Calculated properties

Calculations on the reaction O-MoCl4* + iPrOH → O-MoCl3(OiPr)* + HCl (co-reactant's ligand exchange; following O-H* + MoCl5 → O-MoCl4* + HCl; the grafted Mo is bonded to one O of the surface) on silanol-terminated SiO$_2$(101) in the α-cristobalite structure, α$_{OH}$ = 4.9 OH/nm² (single silanols only) (in-plane supercell area 1.63 nm²) with transition-state theory on HSE06-D3(BJ)//r2SCAN+rVV10 with a ωB97M-V cluster correction (remark: r2SCAN+rVV10 missed its lab check on barriers; the products lie above the transition state) yield a log10(k/s⁻¹) from the adsorbed state at 100 °C of 1.2, a log10(k/s⁻¹) from the adsorbed state at 200 °C of 3.5, a log10(k/s⁻¹) from the adsorbed state at 300 °C of 5.1 and a log10(k/s⁻¹) from the adsorbed state at 400 °C of 6.1.

With HSE06 on r2SCAN geometries, we obtain for an O atom (bonded to 1 In, 1 Ga and 2 Zn; 2.50 Å from the defect) at an O vacancy holding one H (charge -1; as H on metal; the missing O was bonded to 2 Ga and 1 Zn; nearest metals Zn at 1.4 Å, Ga at 1.4 Å, Ga at 2.0 Å, Zn at 3.4 Å and Zn at 3.7 Å) in melt-quenched amorphous InGaZnO$_4$ (quench rate 3 K/ps) (remark: such values missed their lab check; a learned potential made the glass; it may ionize in a larger cell; metals trap two of the electrons, and in HSE06 such forms are almost never as stable as charge +1) a C_Q(¹⁷O) of 2.07 MHz.

With r2SCAN ΔSCF on r2SCAN+rVV10 geometries, we obtain for an N atom (in C8H20HfN2; bonded to 2 C and Hf) of the adsorbed product of the step O-H* + O-Hf(NEt2)3* → (O)2Hf(NEt2)2* + HNEt2 (earlier: Hf(NEt2)4 binds at O-H and loses NEt2 as HNEt2) on monoclinic HfO$_2$(-111) hydroxylated to 2.3 bridged and 2.3 terminal OH groups/nm² (θ = 0.76 nm⁻²) (remark: not checked against measurements; the product may have lower forms) a core-level N 1s binding-energy shift (relative to N bonded to 2 C and Hf in gaseous Hf(NEt2)4) of -0.08 eV, an initial-state part of the N 1s shift (relative to N bonded to 2 C and Hf in gaseous Hf(NEt2)4) of 0.73 eV and a final-state (screening) part of the N 1s shift (relative to N bonded to 2 C and Hf in gaseous Hf(NEt2)4) of -0.81 eV.

With LAK on r2SCAN geometries, we obtain for an O atom (bonded to 3 In and 1 Zn; 3.21 Å from the defect) at interstitial H (charge +1; as a hydroxyl; nearest metals Zn at 2.5 Å, In at 2.5 Å, Ga at 2.6 Å, Zn at 2.7 Å and Zn at 3.0 Å) in amorphous In-Ga-Zn-O (In:Ga:Zn = 5:1:6) (remark: such values missed their lab check; a learned potential made the glass; includes a lasting rearrangement of the glass) a C_Q(¹⁷O) of -0.68 MHz.

Calculations on the Si–H bond-breaking reaction of the model silicon cluster Si(SiH$_3$)F$_2$-H with HF$_2$⁻ in water (plus 3 explicit H2O, etchant conc. 1 M, proceeding associatively) with LC-ωPBE-D3(BJ)/SMD//B3LYP-D4 (remark: this method missed its lab check; the change with temperature is unreliable) yield a log₁₀(k$_{TST}$/s⁻¹) per bond (80 °C, [etchant] = 1 M) of 5.3.

With PBE0-D3(BJ)//ωB97X-D3(BJ), we obtain for H⁻ production by DEA to gas-phase BH$_3$(CO) with BH$_2$(CO) as the neutral fragment (remark: not checked against measurements) a thermochemical threshold E$_{th}$(0 K) of 2.58 eV.

Calculations on wurtzite GaN co-doped with Mg (8.33% of cation sites) and Zr (8.33% of cation sites) ((0001) film, biaxial strain ε = 0%, one quasi-random cation arrangement in a Ga$_{40}$Mg$_4$Zr$_4$N$_{48}$ cell) with LDA (remark: not checked against measurements) yield an ε$_⊥$^S (static, E ⊥ c) of 10.40 and an ε$_{33}$^S (static) of 12.68.

With HSE, we obtain for a defect pair of a Si vacancy and substitutional In in diamond cubic Si (total magnetization (μB): 0 for q = +1, 1 for q = 0) (remark: it has rearranged away from the named sites) an ε(+/0) − E$_v$ of 0.36 eV and an E$_c$ − ε(+/0) of 0.78 eV.

Calculations on the gas-phase abstraction Ir(EtCp)(cod) + CH3 → Ir(cyclo[CH2CH2CHCHCH2CHCHCH])(EtCp) + CH4 (cod: 1,5-cyclooctadiene) with ωB97M-V//ωB97X-D3(BJ) yield an Eckart transmission coefficient for the highest-energy transition state at 100 °C of 6.2, an Eckart transmission coefficient for the highest-energy transition state at 200 °C of 2.9, an Eckart transmission coefficient for the highest-energy transition state at 300 °C of 2.1 and an Eckart transmission coefficient for the highest-energy transition state at 400 °C of 1.7.

Calculations on gaseous GeMe2F2 (name: difluorodimethylgermane) with ωB97M-V//ωB97X-D3(BJ) yield an energy change of the cation on relaxation from the neutral geometry of -0.70 eV.

Calculations on Al(OH)$_2$(g) dissociating to Al(OH)(g) and OH(g) with CCSD(T)//ωB97X-D3(BJ) (remark: not checked against measurements) yield a D_0 of 3.36 eV.

With transition-state theory on rev-vdW-DF2//r2SCAN+rVV10, we obtain for the reaction [C4H10O3Si]H* + MoCl5 → [C4H10O3Si]MoCl4* + HCl at a full inhibitor layer of butyltrihydroxysilane (bound by Si(nBu)(OH)3 → SiC4H11O3* + ½ H2; 5.6 per nm²) on bare TiN(100) (1.78 nm² cell, gas at 10 Pa) (remark: not checked against measurements; from a constrained structure, not a true saddle; its electronic state is in doubt; the adsorbed precursor is ionized, so this holds only at about one per cell; with estimated vibrations) a decadic logarithm of the rate coefficient in s⁻¹ for reaction out of the adsorbed state at 400 °C of -30.9.

With CCSD(T)//ωB97X-D3(BJ), we obtain for gaseous Ta(O)Me2 (name: dimethyloxotantalum) (remark: not checked against measurements) a vertical ionization energy of 7.72 eV, an adiabatic ionization energy (AIE) of 7.28 eV, a vertical electron affinity (VEA) of 1.01 eV, an electron affinity E(optimized neutral) − E(optimized anion) of 1.22 eV and a first VDE of the corresponding monoanion of 1.31 eV.

Calculations on the etch step *RuO2 + *F → RuO2F(g) (the Ru is an adatom, and takes F from the terrace) on Ru(0001) with its terrace covered by 1.0 F per nm² (1.01 nm² slab cell) with r2SCAN+rVV10 (remark: a structure isn't fully relaxed) yield a ruthenium-fluorine distance in the transition-state geometry, for the bond that forms of 2.00 Å, a Ru–F separation at the saddle point (shortest of 3 bonds broken in the reaction) of 3.33 Å, a Ru–F separation at the saddle point (longest of 3 bonds broken in the reaction) of 5.48 Å and an ω$_{imag}$ at the TS, lower bound on its absolute value of 163 1/cm.

Calculations on the first transition state in the aqueous cleavage of the B-O bond of [B(OH)F2-OSiH3]⁻ (a cluster model of borosilicate glass) by HF2⁻ (3 further explicit waters, etchant at 1 mol/L, dissociative path; at this point: B-O breaks and H transfer) with ωB97M-V/SMD//B3LYP-D4 (remark: continuum solvation is poor at so high a charge) yield a Wiberg bond index of the B–O bond to the leaving group of 0.16, an IAO atomic charge at the B centre of 1.07 e and an IAO partial charge of the leaving oxygen atom of -0.88 e.

With a collision-limit estimate on r2SCAN-D4//PBE0-D3(BJ), we obtain for the gas-phase reaction Zr(NEt2)(OMe)3 → Zr(OMe)3 + NEt2 (remark: not checked against measurements) a common logarithm of an upper bound on the high-pressure-limit rate constant in s⁻¹ at 200 °C of -16.0, a common logarithm of an upper bound on the high-pressure-limit rate constant in s⁻¹ at 300 °C of -9.7 and a common logarithm of an upper bound on the high-pressure-limit rate constant in s⁻¹ at 400 °C of -5.2.